First-principles data

orthorhombic yttrium iron carbide (Y2FeC) (Immm, orthorhombic), FM by AM05 → E_form -0.22 eV/atom
tetragonal CdSc2CSn (P4/mmm, tetragonal) by MACE-MPA-0 (machine-learned potential) → E_form -0.36 eV/atom
monoclinic gold bismuth oxide (AuBi3O6) (P2/m, monoclinic) by TM → E_form -1.07 eV/atom
rhombohedral magnesium metastannate (R32, rhombohedral) by SevenNet-l3i5 (machine-learned potential) → E_form -2.06 eV/atom
Ti4Se6TeS (P1) by HSE06+D3(BJ) → E_form -1.26 eV/atom
hexagonal platinum boride (Pt2B) (P63/mmc, hexagonal) by SCAN (remark: doubtful: it includes the strain energy of another functional's geometry) → E_form -0.24 eV/atom
CdSn3S3Se (R3m) by DFT (PBEsol) → E_form -0.46 eV/atom
tetragonal intermetallic IrPt4Ni3 (I4/mmm, tetragonal) by DFT-LDA (remark: doubtful: it includes the strain energy of another functional's geometry) → E_form -0.01 eV/atom
orthorhombic GaSBr (Amm2, orthorhombic) by r²SCAN+D3(BJ) → E_form -0.81 eV/atom
monoclinic intermetallic MnPdPt2Ni2 (P2/m, monoclinic) by DFT (PBEsol) → E_form -0.11 eV/atom
cubic intermetallic CaLaGa4 (F-43m, cubic) by r²SCAN+SOC → E_form -0.55 eV/atom
trigonal silver gallium disulfide (P3m1, trigonal) by HSE06 hybrid DFT (remark: doubtful: it includes the strain energy of another functional's geometry) → E_form -0.48 eV/atom; vs lab value: AgGaS2 (I-42d): formation enthalpy -302.8 kJ/mol, or -0.7846 eV/atom (298 K, EMF)